First-principles data

formula; symmetry; system; method; remark; result
In2HfSiO7; Cm; (010) surface plane, 8.8 Å thin film; mBEEF; doubtful: it includes the strain energy of another functional's geometry; surface energy σ 1.07 J m⁻²
indium gallium phosphide (InGa4P5); R3m; (11-20) surface plane, 5.9 Å thin film; LDA; -; EA 5.09 eV
SbSeCl; P3m1; isolated sheet, 2L; evGW0@r²SCAN; -; theoretical VBM–CBM gap 1.70 eV
thortveitite-type Sc2Ge2O7; C2/m; Ag substituting for Ge, 1 in 6; r²SCAN+D3(BJ); -; substitutional energy 7.70 eV
CoPtNi3Al5; P4mm; Hg substituting for Al (site 5 of 5), 1 in 20; r²SCAN+rVV10; -; substitutional energy 2.19 eV
Zn4HgSeTe4; Cm; -; PBEsol; -; "a 7.400 Å; b-axis lattice constant 4.301 Å; lattice parameter c 17.73 Å; mass per unit volume 6.248 g/cm3; mean nearest-neighbour distance 2.589 Å; average distance between Zn and its 4 nearest neighbours 2.600 Å"
Ti4MoAl3 intermetallic; Cm; -; r2SCAN; -; density of states within about 0.4 eV of the Fermi energy 0.773 states/eV per atom
alpha-WC; -; Lu substitutional on W, 1 out of 18; r²SCAN+rVV10; doubtful: the average over energy may be far from the value at the Fermi level itself, and can even change the other way; density of states within about 0.4 eV of the Fermi energy 0.301 states/eV per atom
TiNb3C2P2; P3m1; (11-20) surface plane, 4.9 Å thin film; HSE12s; -; density of states within about 0.2 eV of the Fermi energy 0.355 states/eV per atom
L12 AuAg3; -; -; OFR2; -; theoretical VBM–CBM gap 0.00 eV
TiNiCuAl intermetallic; F-43m; -; r²SCAN+rVV10; doubtful: it includes the strain energy of another functional's geometry; formation energy from the elements -0.50 eV atom⁻¹
MgZnSSe; Cm; P substituting for Se (next to 4 Zn), 11.1% P; LAK; doubtful; net spin magnetization integrated over the cell 1 μ_B
LaPtAl; Pnma; (001) surface, 11.7 Å film; HSE06; -; electron work function 2.77 eV
tungsten molybdenum rhenium sulfide (W2MoReS8); Imm2; Sb substitutional on W, 1 out of 4; MACE-MPA-0 (machine-learned potential); doubtful: it includes the strain energy of another functional's geometry; substitutional energy 5.31 eV
V5W4Ru intermetallic; -; (101)-oriented film, thickness ≈ 9 Å, indexed as {510} in the underlying cubic cell, Ta substituted for the outermost V; MS-PBEl; -; electron work function 3.73 eV
tantalum tungsten molybdenum sulfide (TaW2MoS8); Cm; Se substitutional on S (site 1 of 8), 1 out of 32; GFN1-xTB (tight binding); -; density of states within about 0.4 eV of the Fermi energy 0.362 states/eV per atom